{"compound": "amorphous In-Zn oxide (In:Zn = 1:3)", "system": "11 non-hydroxyl O atoms (those within 4 Å of the defect) at interstitial H (charge +1; as a hydroxyl; nearest metals Zn at 2.4 Å, Zn at 2.4 Å, Zn at 2.6 Å, Zn at 2.6 Å and In at 2.6 Å)", "method": "DFT-r2SCAN", "remark": "not checked against measurements; a learned potential made the glass; without the cell's charged background, about 0.2 eV higher per unit of positive charge", "average initial-state O 1s BE shift vs. the same atoms in the defect-free cell [eV]": 0.07}
{"compound": "Ir(111) surface with a 1/4 ML (2×2) oxygen overlayer in fcc hollow sites", "system": "surface O atom (bonded to Ir, and to W of the adsorbate; 0.8 Å above the adsorbate-free surface's top heavy atom) beside intact adsorbed WOCl4, 0.98 nm⁻² coverage", "method": "PBEsol ΔSCF on r²SCAN+rVV10 geometries", "remark": "its lab check passed, but had no case like this; partly dissociated, with a bond stretched by over 18%; at best metastable, as a reacted form is lower; a bond of the surface opens", "BE(O 1s) relative to the Fermi edge with single-line experimental calibration [eV]": 530.21}
{"compound": "amorphous In-Ga-Zn-O (In:Ga:Zn = 2:3:1)", "system": "O atom (bonded to 1 In, 1 Ga and 1 Zn; 2.77 Å from the defect) at an O vacancy holding one H (charge +1; as H on metal; the missing O was bonded to 1 In, 1 Ga and 1 Zn; nearest metals In at 1.7 Å, Zn at 2.1 Å, Ga at 2.4 Å, In at 3.2 Å and In at 3.4 Å)", "method": "DFT-r2SCAN", "remark": "not checked against measurements; a learned potential made the glass; includes a lasting rearrangement of the glass; without the cell's charged background, about 0.2 eV higher per unit of positive charge; with the core hole its sign may differ", "ΔEB(O 1s, initial state) with respect to the pristine-film O average [eV]": -0.60, "initial-state oxygen 1s core-electron binding energy minus that of the same atom without the defect [eV]": -0.15}
{"compound": "fluorinated monoclinic HfO2(-111), with 18.3 F per nm²", "system": "surface O atom (bonded to 2 Hf; 3.6 Å below the adsorbate-free surface's top heavy atom) beside intact adsorbed SiH(NMe2)3, coverage 0.76 per nm²", "method": "PBEsol ΔSCF on r²SCAN+rVV10 geometries", "remark": "its lab check passed, but had no case like this; the surface is metastable, as it has a lower form; a bond of the surface opens", "O 1s core ionization energy (relative to the vacuum level of the surface with no adsorbate, calibrated using one experimental peak) [eV]": 536.83, "EB(O 1s) − EB(substrate O 1s) [eV]": -1.00}
{"compound": "V_Si + 2 H near the Si4O5N2/Si(001) interface", "system": "3.4 Å on the silicon side of interface no. 1", "method": "DFT-HSE06", "remark": "one site in one model; this method missed its lab check", "ε(0/-1) − E_VBM, Si [eV]": 0.93}
{"compound": "Al(CH3)3 adsorbed on the Al/Sc-terminated (111) surface of Al3Sc precovered with 2.5 Me-amd per nm²", "system": "2.03 nm² cell, Me-amd: N,N'-dimethylacetamidinate", "method": "rev-vdW-DF2", "remark": "this method missed its lab check on clean surfaces; the layer rearranges into a higher form than its reference, and a lower one may exist; the clean surface's cell may differ in width", "weakening of adsorption relative to the clean surface (positive if weaker) [eV]": 0.05}
{"compound": "Mo1 Si2", "space_group": "I4/mmm", "system": "chlorine interstitial defect, minimum-energy position, for HCl decomposing to dissolved Cl and free H2", "method": "PBEsol on rescaled r²SCAN geometries", "remark": "not checked against measurements", "solution energy without ZPE correction [eV]": 8.49, "heat of solution with the ZPE correction calculated in r2SCAN [eV]": 8.51}
{"compound": "amorphous SiO2 with 1.4 free OH per nm²", "system": "ligand transfer O* + SOBr2 → O-SOBr* + Br*, which hands Br to a top Si atom (originally bonded to 4 O), 1.45 nm² cell", "method": "rev-vdW-DF2//r²SCAN+rVV10", "remark": "not checked against measurements; a lower path may exist; one patch of a glass that a learned potential made; the barrier may be largely the molecule's release from another site; the site is in a strained three-membered ring; the surface is metastable, as it has a lower form", "E(TS) − E(adsorbed state) [eV]": 1.66, "ETS relative to the separated reactants [eV]": 0.96, "reverse barrier [eV]": 1.66, "overall barrier (largest rise from any state to a later one) [eV]": 1.66}
{"compound": "unsupported 6-cation-layer Hf0.5Zr0.5O2 (001) slab cleaved from the monoclinic P21/c phase", "system": "Hf and Zr alternating by plane, 2×1 in-plane cell, bare surfaces, substitutional Y on Hf (2) and O vacancies (1) per 53 Å² cell, dopants in the outermost cation layer at the face with the lower undoped vacuum level", "method": "r²SCAN+rVV10", "remark": "not checked against measurements", "average change in bond vectors upon doping, cation layer 1 counted from the side whose vacuum level is higher before doping [Å]": 0.02, "average change in bond vectors upon doping, cation layer 2 counted from the side whose vacuum level is higher before doping [Å]": 0.02, "average change in bond vectors upon doping, cation layer 3 counted from the side whose vacuum level is higher before doping [Å]": 0.03, "average change in bond vectors upon doping, cation layer 4 counted from the side whose vacuum level is higher before doping [Å]": 0.07, "average change in bond vectors upon doping, cation layer 5 counted from the side whose vacuum level is higher before doping [Å]": 0.17, "average change in bond vectors upon doping, cation layer 6 counted from the side whose vacuum level is higher before doping [Å]": 0.67}
{"compound": "the aqueous cleavage of the Si-N bond of Si(NH2)(OH)2-NHSiH3 (a cluster model of silicon nitride) by F⁻ with NH4⁺", "system": "3 further explicit waters, etchant at 1 mol/L, its parts already together, associative path", "method": "ωB97M-V/SMD//B3LYP-D4", "remark": "this method missed its lab check; probably overstates the barrier, as another protonated group would leave first; ωB97M-V's Si-N barriers are far below those from measured etch rates", "effective activation Gibbs energy at 25 °C (maximum rise above the lowest preceding minimum, reactants and off-path minima included) [kJ/mol]": 60.4, "log10 of the Eyring rate constant per bond (s⁻¹) at 25 °C and 1 M preassociated etchant": 2.2}
{"compound": "amorphous Ga2O3", "system": "Ga atom (bonded to 5 O; 3.39 Å from the defect) at interstitial H (charge -1; as a hydroxyl; nearest metals Ga at 2.3 Å, Ga at 2.5 Å, Ga at 2.7 Å, Ga at 2.8 Å and Ga at 3.0 Å)", "method": "DFT-r2SCAN", "remark": "not checked against measurements; a learned potential made the glass; metals trap two of the electrons; includes a lasting rearrangement of the glass; without the cell's charged background, about 0.2 eV higher per unit of positive charge; with the core hole its sign may differ", "ΔEB(Ga 1s, initial state) with respect to the pristine-film Ga average [eV]": -0.06, "initial-state gallium 1s core-electron binding energy minus that of the same atom without the defect [eV]": 0.22}
{"compound": "R3m InGaZnO4 with 11.1% of the In atoms replaced by V (1.4×10²¹ cm⁻³)", "system": "host crystal with unmixed Ga and Zn layers at its undoped r2SCAN lattice constants, regularly spaced neutral dopants on sites with mirror symmetry only, without spin-orbit effects", "method": "HSE06 on r²SCAN geometries", "remark": "not checked against measurements; another form is close in energy, and other methods may prefer it; the relaxation didn't fully converge; one dopant per cell can't show mixed charge states", "number of free carriers per dopant atom in the host bands": 0.00}
{"compound": "a 2-atom Mn cluster on Si(111), with one CH3 on each top Si atom", "system": "unreacted with the surface", "method": "HSE06+D3(BJ)//r²SCAN+rVV10", "remark": "the same calculation in r2SCAN+rVV10 missed its lab check; may include a change of the surface itself; an atom lies within the surface; another search's cluster is lower in this method; rests on an intact structure that is metastable against reacting with the surface; the flat form isn't level", "energy difference between heaped or upright and flat-lying structures (former minus latter) [eV]": -0.71}
{"compound": "gaseous TiCl2(OEt)", "system": "name: dichloro(ethoxo)titanium", "method": "binary-encounter-Bethe (BEB) theory on G0W0 levels//ωB97X-D3(BJ)", "remark": "not checked against measurements", "total electron impact ionisation cross-section at 10 eV [Å²]": 0.0540, "total electron impact ionisation cross-section at 12 eV [Å²]": 0.270, "total electron impact ionisation cross-section at 15 eV [Å²]": 2.44, "total electron impact ionisation cross-section at 20 eV [Å²]": 6.49, "total electron impact ionisation cross-section at 30 eV [Å²]": 12.1, "total electron impact ionisation cross-section at 50 eV [Å²]": 16.7}
{"compound": "m-phase ZrO2 (P21/c) containing yttrium at 6.25% and molybdenum at 3.12% of all cations", "system": "0 GPa, Zr29Y2MoO64 quasirandom supercell, single configuration", "method": "r²SCAN+rVV10", "average Born effective charge of Y [e]": 3.99, "average Born effective charge of Zr [e]": 5.32, "average Born effective charge of Mo [e]": 6.36, "average Born effective charge of O [e]": -2.64}
{"compound": "single Pt adatom on one-layer MoTe2", "system": "no chemical reaction with the support", "method": "DFT-PBEsol", "remark": "the same calculation in r2SCAN+rVV10 missed its lab check; the program warned about an electronic state", "adsorption energy relative to the isolated gas-phase atom (positive = exothermic) [eV]": 4.00}
{"compound": "reaction SiH3N(CH3)2* → N(CH3)2* + SiH3* on Si-terminated NiSi2(111) precovered with 3.5 N(CH3)2 per nm²", "system": "simulation cell of 1.15 nm² in the surface plane", "method": "optB88-vdW//rev-vdW-DF2", "remark": "the same calculation in rev-vdW-DF2 missed its lab check on clean surfaces' barriers; the layer rearranges into a higher form than its reference, and a lower one may exist; it binds differently on the clean surface; the clean surface's value is doubtful", "coverage-induced shift of the transition-state energy from its clean-surface value, both relative to the gas phase [eV]": 1.44}
{"compound": "cubic Y2O3", "space_group": "Ia-3", "system": "F on O's site next to F on O's site, charge -1, spin 1/2, about C1 symmetry", "method": "DD-PBE0 on HSE06 geometries", "sum of F atomic spin populations [electrons]": 0.00, "sum of O atomic spin populations [electrons]": 0.35, "sum of Y atomic spin populations [electrons]": 0.65}
{"compound": "amorphous indium gallium oxide with an atomic In:Ga ratio of 1:2", "system": "O atom (bonded to 1 In and 2 Ga; to 2 In and 2 Ga without the defect; 3.26 Å from the defect) at interstitial H (charge -1; as a hydroxyl; nearest metals Ga at 2.5 Å, In at 2.6 Å, Ga at 2.8 Å, In at 2.9 Å and Ga at 2.9 Å)", "method": "HSE06 on r²SCAN geometries", "remark": "such values missed their lab check; a learned potential made the glass; metals trap two of the electrons, and in HSE06 such forms are almost never as stable as charge +1; includes a lasting rearrangement of the glass", "¹⁷O quadrupole coupling C_Q (eQV_zz/h) [MHz]": 4.23}
{"compound": "amorphous In-Ga-Zn oxide (In:Ga:Zn = 1:1:2)", "system": "O atom (of a hydroxyl; neighbours Ga at 1.85 Å (which has 4 O), Zn at 1.97 Å (4 O); H at 0.996 Å; 1.0 Å from the defect) at interstitial H (charge -1; as a hydroxyl; nearest metals Ga at 2.3 Å, Zn at 2.5 Å, Ga at 2.5 Å, Ga at 2.8 Å and Zn at 3.0 Å)", "method": "DFT-r2SCAN", "remark": "not checked against measurements; a learned potential made the glass; metals trap two of the electrons, and in HSE06 such forms are almost never as stable as charge +1; includes a lasting rearrangement of the glass; without the cell's charged background, about 0.2 eV higher per unit of positive charge; with the core hole its sign may differ", "ΔEB(O 1s, initial state) with respect to the pristine-film O average [eV]": 0.40, "initial-state oxygen 1s core-electron binding energy minus that of the same atom without the defect [eV]": -0.16}
{"compound": "nucleophilic cleavage of the Si–O bond of SiF3–OAl(OH)2(H2O), a molecular model of aluminum silicate, by the F⁻ ion in water", "system": "1 M etchant, 3 more waters treated explicitly, associative channel", "method": "ωB97M-V/C-PCM//B3LYP-D4", "remark": "this method missed its lab check; the change with temperature is unreliable; the metal has fewer neighbors than in many solids, so may react far more easily than its film; the metal may hold too few waters; forms with a further bridge, which can be much lower, were left out", "log10 of the reaction rate per bond in 1/s from the Eyring equation at 80 °C with 1 M etchant": 8.2}
{"compound": "alpha-quartz GeO2", "system": "phosphorus dopant on a germanium site paired with an aluminum dopant on a germanium site, charge +1, spin 1/2, about C1 symmetry, nucleus: Ge with 4 O at 1.73 to 1.75 Å, 3.99 Å from the atom with the most spin", "method": "DFT-HSE06", "remark": "HSE06, which gave the structure, may spread the hole too far", "e²qQ/h of ⁷³Ge [MHz]": 13.2, "η": 0.57, "∫(ρ↑ − ρ↓) dV over the atom's Voronoi cell [electrons]": -0.001, "s-orbital spin population in the atom's PAW sphere [electrons]": -0.001, "atomic p spin population ρp (PAW sphere) [electrons]": -0.001, "integrated d spin density inside the atomic PAW sphere [electrons]": 0.001}
{"compound": "YAG (Y3Al5O12)", "space_group": "Ia-3d", "system": "bromine dopant on an oxygen site", "method": "DD-RSH-CAM", "minimum Br–Al interatomic distance in charge state 0 [Å]": 2.29, "off-center displacement of Br (charge state 0) [Å]": 0.27, "minimum Br–Al interatomic distance in charge state -1 [Å]": 2.41, "off-center displacement of Br (charge state -1) [Å]": 0.37}
{"compound": "AlClI3* → AlI3* + Cl* on D0₂₃-ZrAl3(110), Al-terminated", "method": "harmonic transition-state theory on rev-vdW-DF2", "remark": "this method missed its lab check on barriers; an earlier saddle may be higher", "log₁₀ of the forward rate constant kf (s⁻¹) at 200 °C": 5.8, "log₁₀ of the forward rate constant kf (s⁻¹) at 300 °C": 7.0, "log₁₀ of the forward rate constant kf (s⁻¹) at 400 °C": 7.8, "log10 of the backward rate constant in site⁻¹ s⁻¹ at 300 °C and unit coverages": -2.7}